β-Si₃N₄, carbon at the nitrogen position (site 2 of 2), doped with 12.5% carbon by DFT (r2SCAN) -> calculated largest energy gap near the Fermi level 2.693 eV, calculated energy gap between occupied and unoccupied states 0.790 eV; vs measured: undoped Si3N4 (amorphous): band gap 5.0 eV (298 K)
ThSi2-type BaGe2 [I41/amd], (110) surface, 10.0 Å film by DFT-PBEsol -> workfunction 3.24 eV